Compound & Symmetry & Method & Remark & net magnetic moment μ [Bohr magnetons per atom] \\
\hline
Ni3ZnGa2 & P-3m1 & r2SCAN & - & 0.00 \\
monoclinic Hg$_3$Cd$_5$As$_4$Br$_4$ & P2/m, #10 & r²SCAN+rVV10 & - & 0.00 \\
HgTiO3 & R3c & r²SCAN+rVV10 & - & 0.00 \\
SrSn2 & P-3m1 & r2SCAN & - & 0.00 \\
rhombohedral CrMoO$_3$ & R$\bar{3}$, #148 & r²SCAN+U & - & 0.00 \\
tetragonal Cs$_2$PbSi & I$\bar{4}$c2, #120 & r2SCAN & - & 0.00 \\
Y4BiTe3 & Pm-3m & r2SCAN & - & 0.00 \\
monoclinic NaAlTe$_2$ & C2/c, #15 & r2SCAN & - & 0.00 \\
hexagonal ZnBe$_3$Se$_4$ & P6$_3$mc, #186 & r²SCAN+rVV10 & - & 0.00 \\
orthorhombic CsSmSiS$_4$ & P2$_1$2$_1$2$_1$, #19 & HSEsol & 4f moments left out & 0.00 \\
monoclinic Al$_2$SnO$_5$ & Cm, #8 & r2SCAN & - & 0.00 \\
orthorhombic CdGe$_2$Se & Pmm2, #25 & HSE06 & - & 0.00 \\
triclinic Be$_2$B$_3$C$_2$N$_7$ & P1, #1 & rev-vdW-DF2 & - & 0.00 \\
chloromagnesite (magnesium chloride) & - & r²SCAN+rVV10 & - & 0.00 \\
cubic V$_3$OsN & Pm$\bar{3}$m, #221 & r2SCAN & - & 0.00 \\
orthorhombic trifluorosulfonium tetrafluoroborate ((SF$_3$)(BF$_4$)) & I222, #23 & r²SCAN+rVV10 & - & 0.00 \\
rhombohedral Ba$_4$Bi$_3$SiO$_{12}$ & R$\bar{3}$, #148 & r2SCAN & - & 0.00 \\
MoIrGa & F-43m & r²SCAN+rVV10 & - & 0.00 \\
rhombohedral YTh$_3$C$_2$As$_2$ & R3m, #160 & r2SCAN & - & 0.00 \\
cubic Rb$_2$LiFeF$_6$ & Fm$\bar{3}$m, #225 & r2SCAN & - & 0.00 \\
Co3Si7 & Im-3m & r2SCAN & - & 0.00 \\
LaTe3 & Cmcm & r²SCAN+rVV10 & - & 0.00 \\
Ca2H2Te & P-3m1 & r²SCANh & - & 0.00 \\
orthorhombic NaLiSnS$_2$ & Cmc2$_1$, #36 & rev-vdW-DF2 & - & 0.00 \\
rhombohedral Ta$_3$SiO$_6$ & R$\bar{3}$m, #166 & r2SCAN & - & 0.00 \\
trigonal Cs$_6$PdH$_2$ & P$\bar{3}$m1, #164 & r²SCAN+rVV10 & the magnetic order is undecided & 0.07 \\
Co5CdIn10 & P2/m & r2SCAN & the magnetic order is undecided & 0.20 \\
Y4Mg3In14Sn3N24 & P3 & r2SCAN & - & 0.00 \\
monoclinic Sc$_2$TiO$_5$ & Cm, #8 & r2SCAN & - & 0.00 \\
Pd2Pt8As3Se5 & P1 & r2SCAN & - & 0.00 \\
tetragonal ZnAu$_2$SiTe$_4$ & I$\bar{4}$, #82 & HSE06 & - & 0.00 \\
rhombohedral Bi$_2$MgTe$_4$ & R$\bar{3}$m, #166 & vdW-DF-cx & - & 0.00 \\